Calculated properties

DFT-LDA run on Cs2TaOBrCl4 [I4mm] finished: calculated band gap = 2.11 eV
HSE06 hybrid DFT run on intermetallic NbRh [P2/m], at 9 GPa finished: calculated band gap = 0.00 eV; vs experiment: NbRh (phase not stated) at ambient pressure: band gap 0 eV (a metal, no gap)
HSE06 hybrid DFT run on intermetallic FeCo3Al2 [P4/mmm] finished: calculated band gap = 0.00 eV
HSE06+D3(BJ) run on ZrIBr2 [Ama2] (remark: doubtful) finished: calculated band gap = 0.83 eV
DFT (PBEsol) run on Lu3SeP2 [Immm] finished: calculated band gap = 0.00 eV
HSE06 hybrid DFT run on Na2HgSnSSe3 [Cm] finished: calculated band gap = 1.64 eV
DFT (PBEsol) run on Sr2ZnCdC4N8 [Amm2] finished: calculated band gap = 2.65 eV
HSE06 hybrid DFT run on Cd6SeS5 [P-62m] finished: calculated band gap = 1.46 eV
MS2 run on Al2BAs3 [P3m1], -0.5% uniaxial strain along [0001] finished: calculated band gap = 0.94 eV
TM run on In3Al2N2Sb3 [R3m] finished: calculated band gap = 0.00 eV
DFT (PBEsol) run on Ba5Ga [P4/mmm] finished: calculated band gap = 0.00 eV
evGW0@PBEsol run on CaSnSeO6 [P312] finished: calculated band gap = 4.94 eV
DFT-LDA run on ordered TiPtGe0.5Si0.5 [P-4m2], +2.4% biaxial strain in the (001) plane finished: calculated band gap = 0.66 eV
r2SCAN meta-GGA run on manganese molybdenum sulfide (MnMoS4) [P2/m] finished: calculated band gap = 0.00 eV
OFR2 run on sodium lanthanum telluride (NaLaTe2) [R-3m] finished: calculated band gap = 1.60 eV
r2SCAN meta-GGA run on barium yttrium oxide (Ba2Y2O5) [C2/m] finished: calculated band gap = 3.35 eV